(11-20) LiScS2 surface in R-3m, No. 166, slab thickness = 5.5 Å
functional: optB88-vdW
electron affinity: 3.9 eV

Ta8BC3 in P422
functional: MACE-MPA-0 (machine-learned potential)
energy of formation: -0.2 eV/atom

(100) HfTaNbC3 surface in Imm2, No. 44, slab thickness = 9.5 Å
functional: DFT-r2SCAN
theoretical band gap: 0.0 eV

(100) alpha-PbO2 surface in Pbcn, No. 60, slab thickness = 10.1 Å
functional: DFT-r2SCAN
electron affinity: 7.6 eV

(001) KF surface in Fm-3m, No. 225, slab thickness = 21.2 Å
functional: DFT (LDA)
ionization energy: 6.4 eV
experiment: KF (Fm-3m): ionisation energy = 10.44 eV (photoelectric threshold)

(100) TiVO4 surface in P-421m, No. 113, slab thickness = 4.6 Å
functional: DFT-r2SCAN
remark: doubtful: it includes the strain energy of another functional's geometry
surface energy: 0.9 J/m2

ordered GaTe0.75Se0.25 in P3m1, No. 156
functional: HSE06+D3(BJ)-ATM
theoretical band gap: 0.9 eV

(11-20) InAlPAs surface in P3m1, No. 156, slab thickness = 4.1 Å
functional: HSE06@PBE
ionization energy: 6.1 eV

(11-20) Cd2AsI surface in R3m, No. 160, slab thickness = 4.5 Å
functional: MS2
remark: doubtful: it includes the strain energy of another functional's geometry
surface energy: 0.2 J/m2

SrInAl2Sb in P3m1
functional: DFT-PBEsol
lattice constant a: 4.511 Å
lattice constant c: 7.807 Å
density: 4.564 g/cm³
mean distance to the nearest neighbour: 2.826 Å
mean distance from In to its 4 nearest neighbours: 2.696 Å

CoNi2Al3 in Cmmm, (100) surface, 8.1 Å film
functional: DFT-PBE
remark: doubtful: it includes the strain energy of another functional's geometry
surface energy: 1.6 J/m2

Pb5SnO6 in Pm, No. 6, isolated sheet, 2-layer-thick film
functional: DFT (LDA)
mean electron mass: 0.45 m_e

Ag2Mg2CO in R3m, P substituting for C, under -0.8% of biaxial strain in the (0001) plane (on the ordered crystal's own axes), 1 in 4
functional: DFT-r2SCAN
remark: doubtful: it includes the strain energy of another functional's geometry
substitution energy: -2.1 eV

(100) PtRu2GaAl2 surface in Cmmm, No. 65, slab thickness = 10.6 Å
functional: DFT-PBE
surface energy: 1.9 J/m2

SrCa2Ga3Ge3H3 in R3, No. 146
functional: PW91
energy of mixing from CaGaGeH and SrGaGeH in the P3m1 structure: 1.599 meV/atom

SnO, In substituting for Sn (In_{Sn}) in a sheet, In doping level: 5.56%
functional: DFT-PBE
remark: doubtful: the average over energy may be far from the value at the Fermi level itself, and can even change the other way
density of states within about 0.4 eV of the Fermi level: 0.087 states/eV per atom